Simulation summary

TiO2 in the rutile structure ((100) film at +0.5% biaxial strain, space group Pnnm, the ideal rutile cell's axes) was studied in r2SCAN+rVV10 (remark: this method missed its lab check; r2SCAN+rVV10 missed a lab check of how strain shifts anatase's soft mode; undoped rutile TiO2 comes out much too soft), where its soft-mode frequency ωs in the a direction equals 105 cm^-1, its soft TO mode frequency for E ∥ b equals 94 cm^-1, its soft-mode frequency along the c axis equals 85 cm^-1, its soft-mode dielectric strength normalised to the sum over all polar phonons (E ∥ a) equals 0.99, its relative contribution of the soft mode to the lattice dielectric constant along b equals 0.99 and its proportion of the ionic dielectric response along c arising from the soft phonon equals 1. Within optB88-vdW//rev-vdW-DF2, BI3 adsorbed on Mo(321) (remark: the same calculation in rev-vdW-DF2 missed its lab check; an adsorbate has partly split; some starts fell apart, so it may be short-lived) is found to have an E_ads (negative if bound) of -2.30 eV and a formation energy referenced to gas-phase HI, BH3 and H2 of -3.99 eV. Within r2SCAN, Ia-3 In2O3 containing 1.9×10²¹ Mo atoms/cm³ in place of 6.25% of the In atoms (periodic supercell, dopant charge state q = 0, site next to 6 O, undoped r2SCAN cell parameters, site point group -3, SOC not included) (remark: not checked against measurements; another form is close in energy, and other methods may prefer it; dopant states pin the Fermi level, so the carrier count is an estimate) is found to have a band velocity relative to the undoped band's (corrected for the array's band folding, conduction band, at the level that 0.5 electrons per dopant would reach) of 0.95, a spectral weight kept by the unfolded band (conduction band, at the level that 0.5 electrons per dopant would reach) of 93 %, a share of the band on Mo (conduction band, at the level that 0.5 electrons per dopant would reach) of 3.8 % and a share of the band on the replaced atom before doping (conduction band, at the level that 0.5 electrons per dopant would reach) of 3.7 %. An oxygen vacancy defect adjacent to interstitial hydrogen in α-aluminum oxide (charge +1, C2 symmetry, local vibrational mode: the highest of 3) was studied in HSE06 at r2SCAN's lattice (remark: the H fills the vacancy), where its harmonic wavenumber ν̃ equals 1264 cm^-1. Within rev-vdW-DF2//r2SCAN+rVV10, the reaction B2H6(g) → BH3* + BH3(g) (dissociative adsorption) at two neighbouring atoms of a step's edge (bare Si and bare Si) on otherwise H-saturated Si(001)(2×1) containing SB steps without rebonding (lateral cell area of 4.73 nm²) (remark: not checked against measurements) is found to have an E_ads before reaction (negative = bound) of -0.23 eV and a reaction energy from separated reactants to separated products of 0.81 eV. Within HSE06 + Boltzmann transport with a constant relaxation time, Au3SrGe (P4/nmm) (r2SCAN-optimized geometry) (remark: the same calculation in r2SCAN missed its lab check on Hall coefficients for a constant mean free path) is found to have an ordinary Hall coefficient for B ∥ a and ωcτ ≪ 1 at 295 K (RH < 0 for electrons) of -2.15 ×10⁻¹⁰ m³/C, a low-field ordinary RH (295 K, H ∥ c) of -2.38 ×10⁻¹⁰ m³/C and an ordinary RH at 295 K (low-field limit, directional average, negative if electron-like) of -2.23 ×10⁻¹⁰ m³/C. Within rev-vdW-DF2, W_4 cluster on monolayer MoTe2 (lowest-lying isomer found, unreacted with the support) (remark: the same calculation in r2SCAN+rVV10 missed its lab check; rests on an intact structure that is metastable against reacting with the surface) is found to have an energy per metal atom referenced to the bulk phase of the metal of 3.70 eV, a binding energy per atom relative to free atoms (positive = bound) of 5.04 eV and a reaction energy for dissociation into adsorbed fragments of 2 and 2 atoms of 5.74 eV. Within DD-PBE0 on HSE06 geometries, interstitial H in zinc-blende GaP (F-43m) (charge 0, spin 1/2, about C3v symmetry, nucleus: Ga with 4 P at 2.35 to 2.38 Å and 1 H at 2.53 Å, 3.9 Å from the atom with the most spin, mean of 3 alike) (remark: this charge is never the stable one) is found to have a Voronoi spin population of the atom of 0.031 electrons. a single gas-phase pair of neutral Zr and Os atoms (lowest-energy electronic solution found, vs. two non-interacting atoms) was studied in scalar-relativistic MP2 (remark: not checked against measurements; lacks spin-orbit coupling, which matters here), where its interatomic potential energy U(r) at r = 1.1 Å equals 131.3 eV and its interatomic potential energy U(r) at r = 1.2 Å equals 76.53 eV. a freestanding (101)-oriented HfO2 thin film 8 cation layers thick, cut from the ferroelectric orthorhombic Pca2_1 phase (polar axis [001], H2O-covered surfaces (4 H2O/36 Å² each)) was studied in PBEsol on r2SCAN+rVV10 geometries (remark: not checked against measurements), where its parent-crystal ΔE vs. bulk monoclinic (P21/c) equals 60.0 meV per cation. Within HSE06, a Ge vacancy close to the interface of a Si0.75Ge0.25 epilayer pseudomorphically strained to Si(001) (in Si0.75Ge0.25, 2.1 Å from interface 1, bonded to 4 Si atoms) (remark: one site in one model) is found to have an integrated spin density in charge state -1 of 1 Bohr magnetons, a minimum Si–Si distance across the vacancy (q = -1) of 2.77 angstrom and a Hirshfeld spin population of the most spin-polarized atom, Si, charge state -1 of 0.43 Bohr magnetons. Within PBEsol, Hf0.5Zr0.5O2:Ca,Nb (6.25 and 12.5 cat%, respectively) in the monoclinic P21/c phase (fully relaxed, single Hf13Zr13Nb4Ca2O64 SQS) (remark: not checked against measurements) is found to have a ⟨ε∞⟩ of 5.28. the gas-phase reaction AlH2(N(CH3)2) → AlH2(CH3NCH2) + H was studied in a collision-limit estimate on CCSD(T)//PBE0-D3(BJ) with Lindemann falloff (remark: not checked against measurements), where its lg(k_upper / s⁻¹) at 300 °C, 100 Pa of N2 equals -17.3. A C atom (in C9H16HfN2; bonded to H, 2 C and Hf; one of 5 alike) of the adsorbed product of the step O-Hf(C5H5)(NMe2)2* + H → O-Hf(C5H5)(NMe2)(NMeCH2)* + H2 (earlier: HfCp(NMe2)3 binds at O-H and loses NMe2 as HNMe2) on α-cristobalite SiO2(101) surface with 4.9 single silanol groups per nm² (adsorption density 0.61 nm⁻²) was studied in r2SCAN ΔSCF on r2SCAN+rVV10 geometries (remark: not checked against measurements; the product may have lower forms), where its C 1s XPS chemical shift vs. C bonded to H, 2 C and Hf in the free HfCp(NMe2)3 molecule equals 0.25 eV, its initial-state part of the C 1s shift (relative to C bonded to H, 2 C and Hf in gaseous HfCp(NMe2)3) equals 0.81 eV and its final-state (screening) part of the C 1s shift (relative to C bonded to H, 2 C and Hf in gaseous HfCp(NMe2)3) equals -0.56 eV. Within r2SCAN+rVV10 on rescaled r2SCAN geometries, interstitial chlorine in ruthenium monosilicide (RuSi) (Pm-3m) (P_HCl = P_H2 = 1 bar, solid solution only, compounds not considered) (remark: not checked against measurements; the small cell strains the interstitial, raising its energy) is found to have a common logarithm of the equilibrium Cl-to-host atom ratio in solid solution at 100 °C of -137.2, a common logarithm of the equilibrium Cl-to-host atom ratio in solid solution at 400 °C of -78.3 and a common logarithm of the equilibrium Cl-to-host atom ratio in solid solution at 800 °C of -50.9. wurtzite GaN with Sr on 25% of the cation sites and Ge on 25% of the cation sites (stress-free, one quasi-random Ga24Sr12Ge12N48 cell) was studied in r2SCAN+rVV10 (remark: this method missed its lab check; the gap is narrow, which makes responses unsure), where its in-plane optical dielectric constant (perpendicular to c) equals 6.01 and its ε∞ (E ∥ c) equals 6.03. the aqueous half-reaction [WO(OH)(H2O)4]²⁺ + e⁻ ⇌ [W(OH)3(H2O)3]⁺ was studied in ωB97M-V/SMD//B3LYP-D4 with no outer waters and a literature proton hydration energy (remark: this method missed its lab check; the method's mean absolute error on like measurements is 0.49 V), where its standard reduction potential on the SHE scale equals -0.12 V. A substrate-free layer, 1.3 nm thick, parallel to the (110) plane of scandium trialuminide (Al3Sc) (Pm-3m) (9-atomic-layer slab, Al termination on both surfaces, 300 K, current ∥ [1-10]) was studied in RPBE on rescaled r2SCAN geometries (remark: not checked against measurements), where its width-normalized ballistic conductance equals 7.37 G₀/nm, its ballistic Landauer conductance per cross-sectional area G/A equals 0.434 ×10¹⁵ S/m², its ballistic G/A as a fraction of the bulk value equals 0.773 and its electrical conductivity normalized to the bulk value for the same constant relaxation time equals 0.450. The etch step (*Ge)SiCl3 → *GeCl + SiCl2(g) (SiCl2 leaving; once the site has reacted with 2 Cl2) on Cl/Si0.5Ge0.5(100)-(2×1) at a coverage of one Cl on each dimer atom (at the Si that starts bonded to Cl at 2.07, Cl at 2.07, Cl at 2.08, Cl at 2.69 and Ge at 2.55 Å, whose 2.07 Å bond breaks, whose 2.55 Å bond breaks, 1.22 nm² cell) was studied in RPBE//r2SCAN+rVV10 (remark: r2SCAN+rVV10 missed its lab check on barriers; includes the strain of a crowded layer; one random arrangement of the alloy; other bonds change too), where its overall Ea (max. rise from any state to a later one, incl. desorption) equals 0.85 eV. Within r2SCAN-D4//ωB97X-D3(BJ), the gas-phase dissociative ionization e⁻ + SnH(OMe)2 → Sn(OMe)2 + H⁺ + 2 e⁻ (remark: not checked against measurements) is found to have a 0 K thermochemical limit for the reaction of 14.63 eV. Heusler GaTiNi2 (Fm-3m) (r2SCAN-optimized geometry) was studied in LAK + Boltzmann transport with a constant mean free path (remark: not checked against measurements; the lattice has imaginary phonons at 295 K in one or more functionals), where its transverse ordinary magnetoresistance Δρ/ρ0 (three-axis mean, B × mean free path = 100 T·nm) equals 1.3 %, its transverse ordinary magnetoresistance Δρ/ρ0 (three-axis mean, B × mean free path = 1000 T·nm) equals 34 %, its longitudinal Lorentz-force magnetoresistance Δρ/ρ0 (three-axis mean, B × mean free path = 100 T nm) equals 0.81 % and its longitudinal Lorentz-force magnetoresistance Δρ/ρ0 (three-axis mean, B × mean free path = 1000 T nm) equals 12 %. An O atom (bonded to 1 In, 1 Ga and 2 Zn; 3.81 Å from the defect) at an O vacancy (charge +2; the missing O was bonded to 1 In and 3 Zn; nearest metals In at 2.1 Å, Zn at 2.3 Å, Zn at 2.5 Å, Zn at 2.8 Å and Ga at 3.4 Å) in amorphous In-Ga-Zn oxide (In:Ga:Zn = 1:1:2) was studied in LAK on r2SCAN geometries (remark: such values missed their lab check; a learned potential made the glass), where its C_Q (e²qQ/h) of ¹⁷O equals -2.19 MHz. Silver diffusion via vacancies in tungsten semicarbide (W2C) (P-31m) (W-site substitutional–vacancy pair, vacancy also on the W site) was studied in r2SCAN, where its Bader charge of Ag in the lowest-energy configuration equals 0.15 e, its magnetic moment of Ag in the lowest-energy state equals 0.0 Bohr magnetons, its defect relaxation volume in the ground state equals -2.3 Å³, its minimum Ag-C distance in the ground state equals 2.24 angstrom and its minimum Ag-W distance in the ground state equals 2.74 angstrom. A surface Ti atom (bonded to 3 O and 3 N; 1.1 Å below the surface's top heavy atom; one of 12 alike) of TiN(111) slab capped by a complete O plane in place of the next N plane, with one O–H bond per three capping O atoms was studied in PBEsol ΔSCF on r2SCAN+rVV10 geometries (remark: its lab check passed, but had no case like this; an idealized termination), where its titanium 2p3/2 core-electron binding energy shift (ΔCEBE) from the same level in the substrate equals 0.27 eV.